First-principles data

At the r2SCAN+rVV10 level, the reaction As-Se + HCl → As-Cl + H-Se of one molecule with one As-Se bond in glassy As2Se3 (product state for one 2.42 Å As–Se bond chosen for a low-energy transition state, attacked As bonded to 3 Se, leaving Se bonded to 2 As with a bond angle of 105°) (remark: a learned potential made the glass; the attacked bond doesn't fully break) shows a d(As–Se) between the attacked and leaving atoms of 2.63 Å, an As(attacked)–Cl(molecule) distance of 2.52 Å, an internuclear distance r from the transferred H to the Cl of the attacking molecule of 3.23 Å and an internuclear distance r from the migrating H to the leaving-group Se of 1.49 Å.